First-principles data

At the GGA-PBEsol level, the band of the antisymmetric Ir-C stretch of CH bonded to two C and Ir (mixed with the rock of CH2 bonded to two C; the lower in wavenumber of 2 such; one mode per cell) at the reacting site after the step O-H* + Ir(EtCp)(cod) → O-Ir(cod)* + EtCpH (cod = 1,5-cyclooctadiene) on α-cristobalite SiO2(101) with 4.9 single silanols per nm² (1.6 nm² cell) (remark: not checked against measurements; another conformer than in r2SCAN+rVV10; the product may have lower forms) shows an IR intensity per cell with the field normal to the surface of 0.1 km/mol.